InGe$_{2}$Se$_{2}$Br$_{3}$ (space group R3m) by r2SCAN+rVV10, averaged at 300 K -> mean hole mass 1.24 mₑ
rhombohedral bismuth triiodide by r2SCAN+rVV10, averaged at 300 K -> mean hole mass 1.94 mₑ
SbSeI (space group P3m1) by r2SCAN+rVV10, averaged at 300 K -> mean hole mass 0.67 mₑ
scandium aluminum selenide (ScAlSe3) (space group Ama2) by a calculation of effective masses (r2SCAN on HSE06+D3's structure, without spin-orbit coupling) -> mean hole mass 0.55 mₑ, density-of-states mass of the electrons 2.16 mₑ, electron mass in the lightest direction 0.35 mₑ, electron mass in the heaviest direction 25.67 mₑ, electrons' distance to the next band at their edge 0.09 eV, density-of-states mass of the holes 0.75 mₑ
Sr$_{2}$ThMn$_{2}$As$_{4}$ (space group R$\bar{3}$m) by r2SCAN, averaged at 300 K -> mean hole mass 0.64 mₑ
Ag$_{2}$YBiS$_{4}$ (space group P3m1) by PBE, averaged at 300 K -> mean hole mass 1.40 mₑ
Ag$_{2}$SrSiSe$_{4}$ (space group I222) by r2SCAN, averaged at 300 K -> mean hole mass 0.363 mₑ
Li4InI5 (space group I4/m) by r2SCAN+rVV10, averaged at 300 K -> mean hole mass 0.40 mₑ
cesium tin iodide (space group Pmmm) by r2SCAN, averaged at 300 K -> mean hole mass 0.291 mₑ
Ca3SnS4 (space group Pm-3m) by r2SCAN+rVV10, averaged at 300 K -> mean hole mass 0.02 mₑ
ilmenite magnesium metastannate by a calculation of effective masses (r2SCAN on HSE06's structure, without spin-orbit coupling) -> mean hole mass 2.63 mₑ, density-of-states mass of the electrons 0.32 mₑ, electron mass in the lightest direction 0.32 mₑ, electron mass in the heaviest direction 0.34 mₑ, electrons' distance to the next band at their edge 3.35 eV, density-of-states mass of the holes 8.95 mₑ
TlFeSe2 (space group C2/m) by r2SCAN+rVV10, averaged at 300 K -> mean hole mass 1.24 mₑ
Lu2O2S (space group P-3m1) by r2SCAN, averaged at 300 K -> mean hole mass 0.98 mₑ
silver hydrosulfide (space group R3m) by r2SCAN+rVV10, averaged at 300 K -> mean hole mass 0.64 mₑ
Lu2CI2 (space group R-3m) by r2SCAN+rVV10, averaged at 300 K -> mean hole mass 0.59 mₑ
Sr$_{2}$ScTaO$_{6}$ (space group I4/m) by a calculation of effective masses (r2SCAN on HSE06's structure, without spin-orbit coupling) -> mean hole mass 2.27 mₑ, density-of-states mass of the electrons 1.93 mₑ, electron mass in the lightest direction 0.50 mₑ, electron mass in the heaviest direction 0.98 mₑ, electrons' distance to the next band at their edge 0.00 eV, density-of-states mass of the holes 8.17 mₑ